{"compound": "Ni5Cu", "space_group": "Amm2, no. 38", "method": "DFT-r2SCAN", "Ni 3d projected DOS at the Fermi level (states/eV per Ni atom)": 1.35, "Cu 3d projected DOS at the Fermi level (states/eV per Cu atom)": 0.20}
{"compound": "Ca2PdPt4Ge3", "space_group": "P-4m2, no. 115", "method": "DFT-r2SCAN", "Ca 3d projected DOS at the Fermi level (states/eV per Ca atom)": 0.22, "Pd 4d projected DOS at the Fermi level (states/eV per Pd atom)": 0.37, "Pt 5d projected DOS at the Fermi level (states/eV per Pt atom)": 0.35, "Ge 4s projected DOS at the Fermi level (states/eV per Ge atom)": 0.043, "Ge 4p projected DOS at the Fermi level (states/eV per Ge atom)": 0.47}
{"compound": "Na3BaYb2BiSb2", "space_group": "Amm2", "method": "r2SCAN+rVV10", "Sb 5p projected DOS at the Fermi level (states/eV per Sb atom)": 0.004}
{"compound": "Sc4Pd3Zn2", "space_group": "C2/m, no. 12", "method": "DFT-r2SCAN", "Sc 3d projected DOS at the Fermi level (states/eV per Sc atom)": 0.75, "Pd 4d projected DOS at the Fermi level (states/eV per Pd atom)": 0.12, "Zn 3d projected DOS at the Fermi level (states/eV per Zn atom)": 0.009}
{"compound": "MnPt4Zn5", "space_group": "Pmma, no. 51", "method": "DFT-r2SCAN", "Mn 3d projected DOS at the Fermi level (states/eV per Mn atom)": 0.54, "Pt 5d projected DOS at the Fermi level (states/eV per Pt atom)": 0.25, "Zn 3d projected DOS at the Fermi level (states/eV per Zn atom)": 0.010}
{"compound": "LaCe2Pd4Si4", "space_group": "Immm, no. 71", "method": "DFT-r2SCAN", "La 5d projected DOS at the Fermi level (states/eV per La atom)": 0.67, "La 4f projected DOS at the Fermi level (states/eV per La atom)": 0.062, "Ce 5d projected DOS at the Fermi level (states/eV per Ce atom)": 0.79, "Ce 4f projected DOS at the Fermi level (states/eV per Ce atom)": 0.97, "Pd 4d projected DOS at the Fermi level (states/eV per Pd atom)": 0.27, "Si 3p projected DOS at the Fermi level (states/eV per Si atom)": 0.49}
{"compound": "La2Zn2Si", "space_group": "C2/m", "method": "DFT-r2SCAN", "La 5d projected DOS at the Fermi level (states/eV per La atom)": 1.20, "La 4f projected DOS at the Fermi level (states/eV per La atom)": 0.086, "Zn 3d projected DOS at the Fermi level (states/eV per Zn atom)": 0.012, "Si 3p projected DOS at the Fermi level (states/eV per Si atom)": 0.16}
{"compound": "Zr6MnSe2", "space_group": "P-62m, no. 189", "method": "DFT-r2SCAN", "Zr 4d projected DOS at the Fermi level (states/eV per Zr atom)": 0.72, "Mn 3d projected DOS at the Fermi level (states/eV per Mn atom)": 0.67, "Se 4p projected DOS at the Fermi level (states/eV per Se atom)": 0.055}